Calculated properties

| compound | space group | case | method | result |
|---|---|---|---|---|
| Sr4PbSe5 | I4/m | neutral Sr vacancy, 30-atom cell | DFT-LDA | calculated widest DOS gap near the Fermi level EF 1.728 eV; calculated electronic gap between occupied and empty levels 0.190 eV |
| NiCr₄ | Fmmm, no. 69 | (010) face, film 7.7 angstroms in thickness | DFT-LDA | calculated E_gap 0.00 eV |